Simulation summary

- Ag2Au4Zn5 (C2/m): r²SCAN volume 16.7 Å^3/atom
- trigonal Au₂BaPuSn₂ (P3̄m1): r²SCAN volume 27.7 Å^3/atom
- monoclinic AgSr₆Zn₂ (C2/m): r²SCAN volume 39.0 Å^3/atom
- hexagonal AuC₂V₄Zn (P6̄m2): r²SCAN volume 12.1 Å^3/atom
- C8H8Cl2N2 (P21/c): r²SCAN+rVV10 volume 10.9 Å^3/atom
- tetragonal Bi₂FeHf₂Pt (I4̄2d): r²SCAN volume 21.1 Å^3/atom
- MnNi3Ge2 (P63/mmc): r²SCAN volume 12.4 Å^3/atom
- BaCaAg10 (Pmmm): r²SCAN volume 21.7 Å^3/atom
- PbCuF6 (P-1): r²SCAN volume 13.8 Å^3/atom
- cubic Mn₄RuW (F4̄3m): r²SCAN volume 12.6 Å^3/atom
- monoclinic Br₂Mn₂O₃Te (P2₁/m): r²SCAN+U+rVV10 volume 18.7 Å^3/atom
- tetragonal BaSnTe₄Tl₂ (I4̄2m): r²SCAN+rVV10 volume 35.1 Å^3/atom